Calculated properties

When Sc$_3$LaSe$_4$O$_4$ (C2) is calculated with HSE, the computed VBM–CBM gap is 0.8 eV. When Cd5SSe4 (I-4m2) is calculated with GGA-PBEsol (remark: doubtful), the average high-frequency dielectric constant is 7.843, the mean phonon thermal conductivity κ$_{ph}$ at a temperature of 300 K is 7.122 W m-1 K-1, the 300 K lattice thermal conductivity (LTC) transverse to the c axis is 7.562 W m-1 K-1, the directionally averaged lattice thermal conductivity at 300 K without isotope scattering is 7.296 W m-1 K-1 and the directionally averaged long-wavelength refractive index is 2.800. When Cu$_2$MgGeTe$_4$ (I-42m) (+3% (001) biaxial strain) is calculated with HSE, the computed minimum direct band gap is 0.837 eV, the ΔE vs. the undeformed cell is 8.440 meV per atom and the mean in-plane stress σ$_∥$ (positive = tensile) is 1.601 GPa. We ran PBE0 on Ca$_2$BaS$_3$ (P-3m1) and found that its computed minimum direct band gap is 4.339 eV. We ran AM05 on Ru$_5$Ta (P-62m) and found that its mean atomic volume is 14 Å³/atom. When ordered Si$_{0.25}$Ge$_{0.75}$O$_2$ (P1) is calculated with PET-OMat-S (machine-learned potential), the maximum zone-centre phonon frequency ω$_{max}$ of the modelled cell is 1018 cm^-1 and the enthalpy of mixing ΔH$_{mix}$ from the Ama2 end members GeO$_2$ and SiO$_2$ is 8.053 meV per atom. We ran GGA-PBEsol on HgAlSI (P3m1) (remark: doubtful: it relaxed to a cell whose proportions differ from the given one's by over 8%) and found that its computed minimum direct band gap is 0.598 eV. We ran TM on VTe$_4$ (C2/c) and found that its D(E) averaged from about 0.4 eV below to about 0.4 eV above E$_F$ is 0.338 states/eV per atom, its spin polarization near E$_F$ is 10.36 % and its largest on-site spin moment is 1.287 μB. We ran v2-sregTM on CaCu4In (F-43m) (-1.5% uniaxial strain along [001]) and found that its D(E) averaged from about 0.2 eV below to about 0.2 eV above E$_F$ is 0.467 states/eV per atom. When ZnAuLaSb$_2$ (P3m1) is calculated with r²SCAN, the a-axis length is 4.607 Å, the c lattice constant is 7.583 Å, the ρ is 7.683 g/cm^3 and the mean distance to the closest neighbouring atom is 2.787 Å. When In$_2$AuPd (P4/mmm) (under an applied pressure of 15 GPa) is calculated with r²SCAN, the a-axis length is 3.224 Å, the c lattice constant is 6.485 Å, the ρ is 13.13 g/cm^3, the mean distance to the closest neighbouring atom is 2.777 Å, the d$_{min}$(Pd–first shell) is 2.756 Å and the maximum first-shell Pd–neighbour separation r$_{max}$ is 2.756 Å. When ordered AgGaS$_{1.5}$Te$_{0.5}$ (C2) (-1.5% (001) biaxial strain) is calculated with GGA-PBEsol, the mean atomic volume is 23 Å³/atom. When GaAuSe$_2$ (I-42d) is calculated with PET-MAD-S 1.6 (machine-learned potential) (remark: without LO-TO splitting), the highest optical phonon frequency at Γ is 236 cm^-1. We ran HISS on Sn$_5$PbSe$_6$ (C2/m) (under +2.4% shear between [001] and [010]) and found that its computed VBM–CBM gap is 0.0 eV. When ordered HgSe$_{0.25}$Te$_{0.75}$ (P3m1) is calculated with r²SCAN, the frequency of the lowest Γ-point optical mode (negative values denote imaginary frequencies) is 16.17 cm^-1. Measurements on Lu2S3 (rhombohedral, R-3c) find a density of 6.26 g/cm³ (298 K). When lutetium sulfide (R-3) is calculated with r²SCAN, the ρ is 6.040 g/cm^3, the mean distance to the closest neighbouring atom is 2.643 Å, the a-axis length is 6.697 Å, the c lattice constant is 18.94 Å and the ⟨d$_{NN}$⟩ (Lu site, 6-fold coordination) is 2.686 Å. When GdTaO4 (P2/c) (+1.5% shear strain between [010] and [100]) is calculated with PBEsol+U, the largest on-site spin moment is 6.847 μB. We ran GGA-PBEsol on Cu$_2$MgSrAs$_2$ (P-3m1) and found that its mean atomic volume is 19 Å³/atom. When Heusler GaMnCo$_2$ (Fm-3m) (-2% (111) biaxial strain) is calculated with r²SCAN, the frequency of the lowest Γ-point optical mode (negative values denote imaginary frequencies) is 233.0 cm^-1. When Au$_2$LaGeSi (I4mm) is calculated with GGA-PBEsol, the mean atomic volume is 20 Å³/atom. We ran LDA on In5AlP6 (P3m1) (on the lattice of In5AlAs6) (remark: doubtful: the gap is so narrow that the bands may be crossed or inverted) and found that its computed minimum direct band gap is 0.087 eV. When In6WO12 (R-3) (-3.6% uniaxial strain along [0001]) is calculated with r²SCAN, the frequency of the lowest Γ-point optical mode (negative values denote imaginary frequencies) is 88.24 cm^-1, the average high-frequency dielectric constant is 4.795, the directionally averaged long-wavelength refractive index is 2.190 and the refractive index difference n$_e$ − n$_o$ is -0.070. When CoCuP (P4/nmm) is calculated with GGA-PBEsol, the ΔE$_f$ is -0.4 eV per atom. We ran GGA-PBEsol on AlPtV (F-43m) and found that its polycrystalline shear modulus in the Voigt-Reuss-Hill approximation is 66.98 GPa, its modulus of elasticity (Hill average) is 177.7 GPa, its C11 is 237.6 GPa, its C12 is 137.8 GPa, its C44 is 81.56 GPa and its polycrystalline Poisson's ratio ν (Hill average) is 0.327.